Relaxed structures from a DFT study of SiH3SiH2 adsorbed on Ru/Si-terminated CsCl-type RuSi(110) precovered with 8.2 Si per nm²

They can include metastable forms and reference structures, such as a clean host or a free molecule. Learned potentials proposed many of the starting structures, and made any amorphous part.

A slab (H5Ru32Si42), relaxed in rev-vdW-DF2 with the first 32 atoms held:
79
Lattice="10.1525 0 0 -3.3842 9.5719 0 0 0 25" pbc="T T F"
Ru 0.846 1.196 6
Si 3.384 1.196 6
Ru 5.922 1.196 6
Si 8.46 1.196 6
Si 0 3.59 6
Ru 2.538 3.59 6
Si 5.076 3.59 6
Ru 7.614 3.59 6
Ru -0.846 5.982 6
Si 1.692 5.982 6
Ru 4.23 5.982 6
Si 6.768 5.982 6
Si -1.692 8.375 6
Ru 0.846 8.375 6
Si 3.384 8.375 6
Ru 5.922 8.375 6
Si 0 0 8.072
Ru 2.538 0 8.072
Si 5.076 0 8.072
Ru 7.614 0 8.072
Ru -0.846 2.393 8.072
Si 1.692 2.393 8.072
Ru 4.23 2.393 8.072
Si 6.768 2.393 8.072
Si -1.692 4.786 8.072
Ru 0.846 4.786 8.072
Si 3.384 4.786 8.072
Ru 5.922 4.786 8.072
Ru -2.538 7.179 8.072
Si 0 7.179 8.072
Ru 2.538 7.179 8.072
Si 5.076 7.179 8.072
Ru 0.851 1.206 10.107
Ru 5.902 1.195 10.119
Si 8.464 1.21 10.142
Ru 2.547 3.587 10.117
Ru 7.597 3.602 10.116
Ru -0.837 5.982 10.122
Si 6.749 5.975 10.133
Ru 0.848 8.369 10.13
Ru 5.941 8.37 10.146
Si 3.366 1.175 10.178
Si 0.054 3.616 10.164
Si 5.039 3.569 10.177
Si 1.699 5.992 10.203
Ru 4.234 5.989 10.162
Si -1.673 8.377 10.16
Si 3.377 8.387 10.202
Si 6.763 2.383 12.106
Si 8.457 4.777 12.11
Si -0.041 0.116 12.168
Ru 7.634 0.097 12.172
Ru -0.787 2.443 12.152
Ru 4.197 2.378 12.198
Ru 0.878 4.749 12.216
Si 3.34 4.795 12.24
Ru 7.639 7.101 12.192
Ru 2.575 7.273 12.227
Ru -0.938 9.457 12.2
Si 5.022 0.014 12.286
Si 1.721 2.342 12.308
Ru 5.872 4.73 12.252
Si 0.077 7.143 12.263
Si 5.142 7.172 12.251
Si -2.415 8.586 14.122
Si 5.546 2.986 14.208
Si -0.624 4.055 14.247
Si 7.582 5.68 14.182
Si 8.016 2 14.276
Si 3.865 7.371 14.364
Si 5.334 9.252 14.423
Si 5.309 5.352 14.616
H 1.511 9.263 15.518
H 0.922 6.892 15.685
Si 0.754 8.242 16.304
Si -1.521 8.811 16.276
H 1.665 0.686 16.616
H -2.322 7.994 17.244
H 1.282 8.21 17.702

A slab (H5Ru32Si42), relaxed in rev-vdW-DF2 with the first 32 atoms held:
79
Lattice="10.1525 0 0 -3.3842 9.5719 0 0 0 25" pbc="T T F"
Ru 0.846 1.196 6
Si 3.384 1.196 6
Ru 5.922 1.196 6
Si 8.46 1.196 6
Si 0 3.59 6
Ru 2.538 3.59 6
Si 5.076 3.59 6
Ru 7.614 3.59 6
Ru -0.846 5.982 6
Si 1.692 5.982 6
Ru 4.23 5.982 6
Si 6.768 5.982 6
Si -1.692 8.375 6
Ru 0.846 8.375 6
Si 3.384 8.375 6
Ru 5.922 8.375 6
Si 0 0 8.072
Ru 2.538 0 8.072
Si 5.076 0 8.072
Ru 7.614 0 8.072
Ru -0.846 2.393 8.072
Si 1.692 2.393 8.072
Ru 4.23 2.393 8.072
Si 6.768 2.393 8.072
Si -1.692 4.786 8.072
Ru 0.846 4.786 8.072
Si 3.384 4.786 8.072
Ru 5.922 4.786 8.072
Ru -2.538 7.179 8.072
Si 0 7.179 8.072
Ru 2.538 7.179 8.072
Si 5.076 7.179 8.072
Ru 0.864 1.198 10.127
Ru 2.531 3.588 10.137
Ru 7.62 3.574 10.128
Ru -0.847 5.975 10.143
Ru 4.213 5.98 10.092
Si 6.793 5.988 10.114
Ru 0.842 8.38 10.115
Ru 5.903 8.393 10.114
Si 3.404 1.215 10.193
Ru 5.932 1.175 10.157
Si 8.448 1.194 10.155
Si -0.002 3.572 10.208
Si 5.056 3.576 10.177
Si 1.673 5.951 10.189
Si -1.641 8.402 10.174
Si 3.343 8.352 10.177
Si 0.011 0.007 12.113
Ru 5.923 4.856 12.112
Si 5.115 7.14 12.08
Ru 2.574 -0.001 12.21
Ru 9.256 2.263 12.201
Si 6.786 2.36 12.245
Ru 4.286 2.508 12.234
Ru 0.768 4.693 12.237
Si 8.4 4.799 12.241
Si 0.046 7.176 12.239
Ru 2.517 7.178 12.185
Ru -2.507 7.255 12.187
Si 5.043 0.03 12.31
Si 1.726 2.373 12.292
Si 3.317 4.817 12.259
Ru 4.169 9.471 12.287
Si 8.994 0.585 14.23
Si 5.631 3.438 14.245
Si 3.905 7.767 14.163
Si -2.187 8.952 14.206
Si 5.732 5.944 14.323
Si 8.141 2.861 14.447
Si -0.518 4.723 14.419
Si -2.145 6.57 14.538
H 5.119 1.217 15.979
H 0.247 8.86 15.993
Si 3.275 8.035 16.411
Si 1.443 9.479 16.64
H 2.914 6.66 16.888
H 4.45 8.506 17.212
H 4.532 0.147 18.085

A slab (H5Ru32Si42), relaxed in rev-vdW-DF2 with the first 32 atoms held:
79
Lattice="10.1525 0 0 -3.3842 9.5719 0 0 0 25" pbc="T T F"
Ru 0.846 1.196 6
Si 3.384 1.196 6
Ru 5.922 1.196 6
Si 8.46 1.196 6
Si 0 3.59 6
Ru 2.538 3.59 6
Si 5.076 3.59 6
Ru 7.614 3.59 6
Ru -0.846 5.982 6
Si 1.692 5.982 6
Ru 4.23 5.982 6
Si 6.768 5.982 6
Si -1.692 8.375 6
Ru 0.846 8.375 6
Si 3.384 8.375 6
Ru 5.922 8.375 6
Si 0 0 8.072
Ru 2.538 0 8.072
Si 5.076 0 8.072
Ru 7.614 0 8.072
Ru -0.846 2.393 8.072
Si 1.692 2.393 8.072
Ru 4.23 2.393 8.072
Si 6.768 2.393 8.072
Si -1.692 4.786 8.072
Ru 0.846 4.786 8.072
Si 3.384 4.786 8.072
Ru 5.922 4.786 8.072
Ru -2.538 7.179 8.072
Si 0 7.179 8.072
Ru 2.538 7.179 8.072
Si 5.076 7.179 8.072
Ru 0.834 1.17 10.061
Ru 2.563 3.61 10.081
Ru 7.612 3.586 10.141
Ru 4.222 5.99 10.126
Si 6.776 5.977 10.122
Ru 0.836 8.388 10.125
Ru 5.929 8.355 10.128
Si 3.346 1.235 10.223
Ru 5.882 1.219 10.159
Si 8.457 1.189 10.154
Si 0.053 3.554 10.213
Si 5.048 3.579 10.151
Ru -0.839 5.97 10.153
Si 1.688 5.978 10.193
Si -1.669 8.38 10.172
Si 3.333 8.353 10.177
Si 0.019 0.04 12.093
Si 5.085 7.163 12.1
Ru -0.82 2.326 12.182
Si 6.817 2.32 12.184
Ru 0.861 4.674 12.212
Si 3.299 4.776 12.217
Ru 5.889 4.779 12.163
Si 8.419 4.789 12.206
Ru -2.514 7.152 12.245
Si 0.047 7.152 12.243
Ru 2.517 7.226 12.219
Ru -0.88 9.548 12.195
Ru 4.189 9.542 12.176
Si 5.034 0.017 12.285
Ru 4.172 2.424 12.309
Si 1.694 2.33 12.999
Si 6.064 3.496 14.237
Si 5.958 6.228 14.169
Si 3.987 7.836 14.245
Si -2.184 8.878 14.197
Si 8.899 0.228 14.318
Si -0.429 4.48 14.301
H 1.58 2.273 14.53
Si 8.33 2.554 14.468
Si -1.908 6.518 14.614
Si 3.938 2.665 14.742
H 3.239 3.859 15.331
H 1.549 9.372 15.615
Si 4.072 0.859 16.232
H 2.737 0.273 16.566
H 4.711 1.329 17.501

A slab (H5Ru32Si42), relaxed in rev-vdW-DF2 with the first 32 atoms held:
79
Lattice="10.1525 0 0 -3.3842 9.5719 0 0 0 25" pbc="T T F"
Ru 0.846 1.196 6
Si 3.384 1.196 6
Ru 5.922 1.196 6
Si 8.46 1.196 6
Si 0 3.59 6
Ru 2.538 3.59 6
Si 5.076 3.59 6
Ru 7.614 3.59 6
Ru -0.846 5.982 6
Si 1.692 5.982 6
Ru 4.23 5.982 6
Si 6.768 5.982 6
Si -1.692 8.375 6
Ru 0.846 8.375 6
Si 3.384 8.375 6
Ru 5.922 8.375 6
Si 0 0 8.072
Ru 2.538 0 8.072
Si 5.076 0 8.072
Ru 7.614 0 8.072
Ru -0.846 2.393 8.072
Si 1.692 2.393 8.072
Ru 4.23 2.393 8.072
Si 6.768 2.393 8.072
Si -1.692 4.786 8.072
Ru 0.846 4.786 8.072
Si 3.384 4.786 8.072
Ru 5.922 4.786 8.072
Ru -2.538 7.179 8.072
Si 0 7.179 8.072
Ru 2.538 7.179 8.072
Si 5.076 7.179 8.072
Ru 0.864 1.198 10.126
Ru 2.532 3.588 10.138
Ru 7.62 3.574 10.129
Ru -0.848 5.976 10.145
Ru 4.214 5.979 10.091
Si 6.792 5.988 10.115
Ru 0.841 8.38 10.113
Ru 5.904 8.393 10.115
Si 3.404 1.215 10.192
Ru 5.932 1.176 10.155
Si 8.449 1.194 10.156
Si -0.001 3.572 10.209
Si 5.056 3.576 10.178
Si 1.674 5.953 10.189
Si -1.643 8.401 10.174
Si 3.344 8.354 10.175
Si 0.011 0.008 12.116
Ru 5.922 4.855 12.114
Si 5.111 7.138 12.078
Ru 9.258 2.266 12.202
Si 6.787 2.361 12.245
Ru 4.287 2.505 12.235
Ru 0.772 4.696 12.237
Si 8.4 4.799 12.242
Si 0.047 7.177 12.238
Ru 2.523 7.182 12.182
Ru -2.509 7.256 12.189
Ru -0.811 9.57 12.206
Si 5.042 0.03 12.307
Si 1.727 2.373 12.292
Si 3.318 4.817 12.26
Ru 4.169 9.477 12.284
Si 8.993 0.576 14.239
Si 5.634 3.44 14.248
Si 3.918 7.785 14.164
Si -2.18 8.952 14.207
Si 5.737 5.95 14.325
Si 8.143 2.859 14.447
Si -0.514 4.72 14.418
Si -2.138 6.569 14.539
H 3.976 0.13 15.591
Si 3.147 7.968 16.376
H 5.751 1.461 16.599
Si 5.014 0.163 16.664
H 2.489 6.652 16.662
H 4.313 8.112 17.306
H 4.348 0.05 17.998

A slab (H5Ru32Si42), relaxed in rev-vdW-DF2 with the first 32 atoms held:
79
Lattice="10.1525 0 0 -3.3842 9.5719 0 0 0 25" pbc="T T F"
Ru 0.846 1.196 6
Si 3.384 1.196 6
Ru 5.922 1.196 6
Si 8.46 1.196 6
Si 0 3.59 6
Ru 2.538 3.59 6
Si 5.076 3.59 6
Ru 7.614 3.59 6
Ru -0.846 5.982 6
Si 1.692 5.982 6
Ru 4.23 5.982 6
Si 6.768 5.982 6
Si -1.692 8.375 6
Ru 0.846 8.375 6
Si 3.384 8.375 6
Ru 5.922 8.375 6
Si 0 0 8.072
Ru 2.538 0 8.072
Si 5.076 0 8.072
Ru 7.614 0 8.072
Ru -0.846 2.393 8.072
Si 1.692 2.393 8.072
Ru 4.23 2.393 8.072
Si 6.768 2.393 8.072
Si -1.692 4.786 8.072
Ru 0.846 4.786 8.072
Si 3.384 4.786 8.072
Ru 5.922 4.786 8.072
Ru -2.538 7.179 8.072
Si 0 7.179 8.072
Ru 2.538 7.179 8.072
Si 5.076 7.179 8.072
Ru 0.862 1.197 10.12
Ru 5.923 1.198 10.132
Ru 2.53 3.593 10.121
Ru 7.618 3.575 10.134
Ru -0.855 5.968 10.135
Ru 4.195 5.997 10.113
Si 6.785 5.982 10.115
Ru 0.863 8.38 10.11
Ru 5.921 8.377 10.118
Si 3.402 1.215 10.175
Si 8.449 1.195 10.158
Si 0.002 3.579 10.211
Si 5.048 3.573 10.163
Si 1.656 5.977 10.204
Si -1.635 8.37 10.182
Si 3.356 8.372 10.156
Si 0.008 0.01 12.086
Ru 5.903 4.836 12.126
Si 5.085 7.146 12.092
Ru 9.286 2.281 12.204
Si 6.783 2.352 12.237
Ru 4.265 2.49 12.211
Ru 0.823 4.702 12.223
Si 3.323 4.809 12.227
Si 8.406 4.832 12.205
Ru -2.535 7.223 12.23
Ru 2.493 7.162 12.242
Ru 4.159 9.519 12.206
Ru -0.822 9.553 12.181
Si 5.034 0.038 12.275
Si 1.728 2.365 12.284
Si 0.056 7.229 12.568
Si 5.621 3.393 14.238
Si 6 6.068 14.218
Si -2.167 8.965 14.168
Si 9.034 0.516 14.269
Si -0.508 4.404 14.322
H -0.16 7.125 14.257
Si 4.382 7.974 14.297
Si 8.056 2.681 14.463
Si -1.812 6.574 14.528
Si 2.148 7.403 14.652
H 5.518 0.899 15.504
H 1.986 6.14 15.452
Si 1.453 9.222 15.971
H -0.021 9.465 16.022
H 1.934 8.906 17.354

A slab (Ru32Si40), relaxed in rev-vdW-DF2 with the first 32 atoms held:
72
Lattice="10.1525 0 0 -3.3842 9.5719 0 0 0 25" pbc="T T F"
Ru 0.846 1.196 6
Si 3.384 1.196 6
Ru 5.922 1.196 6
Si 8.46 1.196 6
Si 0 3.59 6
Ru 2.538 3.59 6
Si 5.076 3.59 6
Ru 7.614 3.59 6
Ru -0.846 5.982 6
Si 1.692 5.982 6
Ru 4.23 5.982 6
Si 6.768 5.982 6
Si -1.692 8.375 6
Ru 0.846 8.375 6
Si 3.384 8.375 6
Ru 5.922 8.375 6
Si 0 0 8.072
Ru 2.538 0 8.072
Si 5.076 0 8.072
Ru 7.614 0 8.072
Ru -0.846 2.393 8.072
Si 1.692 2.393 8.072
Ru 4.23 2.393 8.072
Si 6.768 2.393 8.072
Si -1.692 4.786 8.072
Ru 0.846 4.786 8.072
Si 3.384 4.786 8.072
Ru 5.922 4.786 8.072
Ru -2.538 7.179 8.072
Si 0 7.179 8.072
Ru 2.538 7.179 8.072
Si 5.076 7.179 8.072
Ru 0.853 1.202 10.13
Ru 5.909 1.197 10.129
Ru 2.543 3.585 10.118
Ru 7.616 3.588 10.116
Ru -0.824 5.97 10.12
Ru 4.216 5.996 10.137
Si 6.757 5.979 10.114
Ru 0.848 8.375 10.128
Ru 5.92 8.385 10.119
Si 3.375 1.187 10.184
Si 8.468 1.205 10.169
Si 0.038 3.608 10.183
Si 5.039 3.567 10.174
Si 1.696 5.989 10.2
Si -1.659 8.4 10.168
Si 3.373 8.382 10.201
Si 8.406 4.821 12.141
Ru -2.518 7.157 12.116
Si 10.125 0.027 12.209
Ru 7.625 0.056 12.184
Ru -0.803 2.418 12.187
Ru 4.229 2.413 12.211
Si 6.786 2.377 12.152
Ru 0.871 4.732 12.222
Si 3.336 4.804 12.234
Ru 5.883 4.756 12.164
Si 0.068 7.144 12.24
Si 5.146 7.147 12.188
Ru 2.563 7.266 12.232
Ru -0.884 9.497 12.223
Si 5.032 0.028 12.3
Si 1.734 2.346 12.308
Si 5.58 3.14 14.21
Si -0.597 4.195 14.247
Si -2.239 8.627 14.23
Si 7.801 6.096 14.329
Si 3.928 7.524 14.322
Si 8.071 2.174 14.362
Si 5.421 9.42 14.447
Si 5.508 5.568 14.483
